First-principles data

Task: estimate the r2SCAN result for B2 Ru5 Ta3 in P4/mbm.
Answer: EFG Vzz (B) -0.19 ×10²¹ V/m², EFG asymmetry (B) 0.29, magnitude of the B quadrupole coupling constant 0.189 MHz and highest pure quadrupole resonance frequency of boron 0.096 MHz

Task: estimate the r2SCAN+rVV10 result for RbNaPa2S5 in I4/mcm.
Answer: Drude plasma frequency 0.23 eV, rms Fermi velocity ⟨v_F²⟩^(1/2) 0.65 ×10⁵ m/s, figure of merit ρ0λ 662 ×10⁻¹⁶ Ω m², lowest plasma frequency ωp 0.10 eV, maximum plasma frequency 0.27 eV and resistivity scaling figure of merit ρλ for the best axis 490 ×10⁻¹⁶ Ω m²

Q: What does r2SCAN give for Nb3 Ti1 in P4/mmm?
A: The Bader partial charge averaged over Ti sites is 0.79 e and the Bader partial charge averaged over Nb sites is -0.26 e.

Task: estimate the r2SCAN result for F2 O1 Zr1 in Pnna.
Answer: bulk elastic modulus 31 GPa

Task: estimate the r2SCAN result for Au2 Ca1 Zn2 in I4/mmm.
Answer: Bader partial charge averaged over Ca sites 1.47 e, Bader partial charge averaged over Au sites -1.09 e and Bader partial charge averaged over Zn sites 0.36 e

Task: estimate the r2SCAN result for MgCu2Si2 in I4/mmm.
Answer: Fermi-level density of states 0.32 per eV per atom

Q: What does r2SCAN+U give for Mn1 O6 Pt1 Sr2 in I4/m?
A: The electronic density of states N(EF) with SO coupling is 0.32 per eV per atom.

Task: estimate the r2SCAN result for Mg2Ru5B4 in Pbam.
Answer: bulk elastic modulus 247 GPa

Task: estimate the r2SCAN result for VMoB3 in Cmcm.
Answer: σ_abs/V for a small spherical nanoparticle in water at λ = 400–700 nm 16 μm²/μm³ and σ_abs/V for a small spherical nanoparticle in water at λ = 700–1350 nm 3.9 μm²/μm³

Q: What does r2SCAN+rVV10 give for the 121Sb Mössbauer spectrum of Pr3TiSb5 in P63/mcm?
A: The mean isomer shift δ with respect to InSb is 0.27 mm/s.

Q: What does r2SCAN give for Hf1 Pt1 Zn11 in C2/m?
A: The real part of the dielectric function at 633 nm is -5.2 and the ε2 at 633 nm is 21.

Task: estimate the r2SCAN result for Ga3 Rh4 Ti1 in P4/mmm.
Answer: mean Bader basin volume V_Bader of Ti 9.0 Å^3, mean Bader basin volume V_Bader of Rh 16.9 Å^3 and mean Bader basin volume V_Bader of Ga 11.3 Å^3

Q: What does r2SCAN give for Cu2 La3 in P4/mbm?
A: The number of 5d electrons per lanthanum atom in filled states is 2.4, the normalized first moment of the occupied La 5d projected density of states about EF is -1.40 eV, the number of 4f electrons per lanthanum atom in filled states is 0.1, the normalized first moment of the occupied La 4f projected density of states about EF is -1.23 eV, the number of 3d electrons per copper atom in filled states is 9.7 and the normalized first moment of the occupied Cu 3d projected density of states about EF is -3.20 eV.

Q: What does r2SCAN give for CaPt4As6 in C2/c?
A: The theoretical smallest direct band-gap energy Eg,dir is 0.29 eV and the theoretical electronic band gap Eg with SOC included is 0.28 eV.

Task: estimate the r2SCAN + SOC result for C10H14F3NO3S in P21.
Answer: magnitude of the valence-band spin splitting 0.00 meV and conduction-band spin splitting 0.00 meV

Task: estimate the r2SCAN+rVV10 result for Cl5 F1 Rb2 Ru1 in I4mm.
Answer: separation of the two highest valence bands in the VBM spin channel 0.56 eV